DFT results

compound, system, method, remark, result
wurtzite-type ZnO with strontium substituted on 8.33% of the cation sites, "stress-free, one quasi-random Zn44Sr4O48 cell, uniform polarization reversal through the layered hexagonal structure", r2SCAN+rVV10, -, volume per cation site (at the transition state) 23.65 Å³; c/a ratio (at the transition state) 1.309; calculated band gap (at the transition state) 1.54 eV
Pca2_1 ZrO₂:Si with 3.12% Si on the cation sublattice and 3.12% uncompensated O vacancies on the O sublattice, "stress-free, one quasi-random Zr31SiO62 cell", r2SCAN+rVV10, -, volume per cation site 33.51 Å³; mean polar displacement of the anions from their fluorite sites 0.280 Å
"ferroelectric orthorhombic phase of HfO₂ with 75% Zr on cation sites, the dopants filling neighbouring cation layers perpendicular to [010] one after another", "stress-free, Zr24Hf8O64 cell", r2SCAN+rVV10, -, volume per cation site 33.69 Å³; mean polar displacement of the anions from their fluorite sites 0.289 Å
polar o-ZrO₂ with 3.12% of the cations replaced by Ca and 1.56% of the O sites left vacant as compensation, "(111) film at -2% biaxial strain, one quasi-random Zr31CaO63 cell, uniform polarization reversal with the polar and spacer layers swapping roles", r2SCAN+rVV10, -, volume per cation site (at the transition state) 33.69 Å³; calculated band gap (at the transition state) 4.05 eV
"(Ca, Hf)-codoped w-Al₀.₇₅Sc₀.₂₅N with Ca on 4.17% and Hf on 4.17% of cation sites", "stress-free, one quasi-random Al32Sc12Hf2Ca2N48 cell", r2SCAN+rVV10, -, volume per cation site 23.27 Å³; c/a ratio 1.535; mean internal parameter u 0.3944
wurtzite-type AlN with boron substituted on 4.17% of the cation sites, "(0001) film at -3% biaxial strain, one quasi-random Al46B2N48 cell, lowest unconstrained path found for polarization reversal in 48 formula units", r2SCAN+rVV10, -, volume per cation site (at the transition state) 19.84 Å³; c/a ratio (at the transition state) 1.714; calculated band gap (at the transition state) 4.80 eV
charge-compensated Y/Ce co-doped polar orthorhombic HfO₂ (Pca2_1) with Y on 12.5% and Ce on 6.25% of cation sites and vacancies on 3.12% of O sites, "stress-free, one quasi-random Hf26Y4Ce2O62 cell", r2SCAN+rVV10, the polar phase is strongly distorted, volume per cation site 34.17 Å³; mean polar displacement of the anions from their fluorite sites 0.161 Å
wurtzite Al0.67Sc0.33N with Y on 8.33% of the cation sites, "(0001) film at +1% biaxial strain, one quasi-random Al28Sc16Y4N48 cell", r2SCAN+rVV10, -, volume per cation site 24.20 Å³; c/a ratio 1.474; mean internal parameter u 0.4065; mean in-plane stress (positive if tensile) 2.3 GPa
"GaN:B (12.5 cat%), layered hexagonal structure with the layers fixed flat", "stress-free, one quasi-random Ga42B6N48 cell", r2SCAN+rVV10, -, volume per cation site 21.94 Å³; c/a ratio 1.600
rocksalt AlN co-doped with 4.17% Mg on the cation sublattice and 4.17% O on the anion sublattice, "stress-free, one quasi-random Al46Mg2N46O2 cell", r2SCAN+rVV10, -, volume per cation site 16.53 Å³
wurtzite-type Al₀.₈₃Sc₀.₁₇N with yttrium substituted on 2.08% of the cation sites, "stress-free, one quasi-random Al39Sc8YN48 cell", r2SCAN+rVV10, -, volume per cation site 22.16 Å³; c/a ratio 1.573; mean internal parameter u 0.3867
"Pca21-phase Hf₀.₅Zr₀.₅O₂ with calcium on 3.12% of its cation sites, 1.56% of its O sites vacant to compensate and a further 1.56% vacant without compensation", "stress-free, one quasi-random Zr16Hf15CaO62 cell", r2SCAN+rVV10, -, volume per cation site 33.58 Å³; mean polar displacement of the anions from their fluorite sites 0.268 Å
polar orthorhombic (Pca21) HfO2 with Y on 3.12% of the cation sites and F on 1.56% of the anion sites, "stress-free, one quasi-random Hf31YO63F cell, uniform polarization reversal with oxygen crossing the cation planes, through Pbcm", r2SCAN+rVV10, -, volume per cation site (at the transition state) 32.51 Å³; calculated band gap (at the transition state) 4.88 eV
wurtzite AlN with In on 16.7% of the cation sites, "(0001) film at +3% biaxial strain, one quasi-random Al40In8N48 cell, lowest unconstrained path found for polarization reversal in 48 formula units", r2SCAN+rVV10, -, volume per cation site (at the transition state) 23.29 Å³; c/a ratio (at the transition state) 1.542; calculated band gap (at the transition state) 2.83 eV
charge-compensated Mn-doped tetragonal ZrO₂ (P42/nmc) with Mn on 3.12% of cation sites and vacancies on 1.56% of O sites, "stress-free, one quasi-random Zr31MnO63 cell", r2SCAN+rVV10, -, volume per cation site 33.51 Å³; net spin moment of the cell (from a start with parallel spins) 5 μB
wurtzite-type Al₀.₇₅Sc₀.₂₅N with indium substituted on 8.33% of the cation sites, "stress-free, one quasi-random Al32Sc12In4N48 cell", r2SCAN+rVV10, -, volume per cation site 23.22 Å³; c/a ratio 1.562; mean internal parameter u 0.3891
rocksalt AlN co-doped with 4.17% Be on the cation sublattice and 4.17% O on the anion sublattice, "stress-free, one quasi-random Al46Be2N46O2 cell", r2SCAN+rVV10, -, volume per cation site 16.33 Å³
"Lu-doped m-Hf₀.₅Zr₀.₅O₂ (P21/c), 6.25 cat% Lu, with 1.56% compensating O vacancies", "clamped to the polar phase's (111) plane at +2% biaxial strain, in its own lowest orientation, one quasi-random Hf15Zr15Lu2O63 cell", r2SCAN+rVV10, -, volume per cation site 33.81 Å³; mean in-plane stress (positive if tensile) -2.3 GPa
polar o-ZrO₂ with 6.25% of the cations replaced by Sc and 1.56% of the O sites left vacant as compensation, "(001) film at -3% biaxial strain, one quasi-random Zr30Sc2O63 cell, lowest unconstrained path found for polarization reversal in 32 formula units", r2SCAN+rVV10, -, volume per cation site (at the transition state) 32.67 Å³; calculated band gap (at the transition state) 3.85 eV
"wurtzite-type GaN with scandium on 41.7% of the cation sites, filling adjoining basal planes sequentially", "stress-free, Ga28Sc20N48 cell, uniform polarization reversal through the layered hexagonal structure", r2SCAN+rVV10, -, volume per cation site (at the transition state) 23.91 Å³; c/a ratio (at the transition state) 1.281; calculated band gap (at the transition state) 2.20 eV
polar o-ZrO₂ with 6.25% of the cations replaced by Gd and 1.56% of the O sites left vacant as compensation, "(111) film at +1% biaxial strain, one quasi-random Zr30Gd2O63 cell, lowest unconstrained path found for polarization reversal in 32 formula units", r2SCAN+rVV10, 4f levels left out, volume per cation site (at the transition state) 34.67 Å³; calculated band gap (at the transition state) 4.28 eV
polar o-HfO₂ with 3.12% of the cations replaced by Cd and 1.56% of the O sites left vacant as compensation, "stress-free, one quasi-random Hf31CdO63 cell, uniform polarization reversal with oxygen crossing the cation planes, through Pbcm", r2SCAN+rVV10, -, volume per cation site (at the transition state) 32.49 Å³; calculated band gap (at the transition state) 3.27 eV
"w-AlN:In with In at 25% of cation sites, located in every other (0001) cation plane", "stress-free, Al36In12N48 cell, lowest unconstrained path found for polarization reversal in 48 formula units", r2SCAN+rVV10, -, volume per cation site (at the transition state) 23.58 Å³; c/a ratio (at the transition state) 1.640; calculated band gap (at the transition state) 2.36 eV
"(Zn, Hf)-codoped w-GaN with Zn on 16.7% and Hf on 16.7% of cation sites", "stress-free, one quasi-random Ga32Zn8Hf8N48 cell, lowest unconstrained path found for polarization reversal in 48 formula units", r2SCAN+rVV10, -, volume per cation site (at the transition state) 24.50 Å³; c/a ratio (at the transition state) 1.616; calculated band gap (at the transition state) 1.73 eV
wurtzite AlN with Li on 12.5% of the cation sites and P on 12.5% of the cation sites, "stress-free, one quasi-random Al36Li6P6N48 cell", r2SCAN+rVV10, -, volume per cation site 20.48 Å³; c/a ratio 1.598; mean internal parameter u 0.3874
Ca-doped rocksalt ZnO with 4.17% of the cation sites substituted, "stress-free, one quasi-random Zn46Ca2O48 cell", r2SCAN+rVV10, -, volume per cation site 19.55 Å³
wurtzite-type AlN with scandium substituted on 8.33% of the cation sites, "stress-free, one quasi-random Al44Sc4N48 cell, lowest unconstrained path found for polarization reversal in 48 formula units", r2SCAN+rVV10, -, volume per cation site (at the transition state) 21.71 Å³; c/a ratio (at the transition state) 1.602; calculated band gap (at the transition state) 4.17 eV
antipolar orthorhombic (Pbca) Hf0.5Zr0.5O2 with N on 6.25% of the anion sites and compensating vacancies on 3.12% of the O sites, "stress-free, one quasi-random Hf16Zr16O58N4 cell", r2SCAN+rVV10, -, volume per cation site 33.38 Å³
Pca2₁ HfO₂ with 6.25% Si on the cation sites, "(001) film at -1% biaxial strain, one quasi-random Hf30Si2O64 cell, uniform polarization reversal with the polar and spacer layers swapping roles", r2SCAN+rVV10, -, volume per cation site (at the transition state) 32.55 Å³; calculated band gap (at the transition state) 5.13 eV
polar o-Hf₀.₅Zr₀.₅O₂ with 3.12% of the cations replaced by Ca and 1.56% of the O sites left vacant as compensation, "(111) film at +1% biaxial strain, one quasi-random Zr16Hf15CaO63 cell, uniform polarization reversal with oxygen crossing the cation planes, through Pbcm", r2SCAN+rVV10, -, volume per cation site (at the transition state) 33.49 Å³; calculated band gap (at the transition state) 3.92 eV
"ZrO₂:Gd,F (antipolar Pbca, Gd = 6.25% of cations, F = 3.12% of anions)", "stress-free, one quasi-random Zr30Gd2O62F2 cell", r2SCAN+rVV10, -, volume per cation site 34.13 Å³
polar orthorhombic (Pca21) Hf0.5Zr0.5O2 with Te on 3.12% of the cation sites, "stress-free, one quasi-random Zr16Hf15TeO64 cell, lowest unconstrained path found for polarization reversal in 32 formula units", r2SCAN+rVV10, -, volume per cation site (at the transition state) 33.41 Å³; calculated band gap (at the transition state) 3.57 eV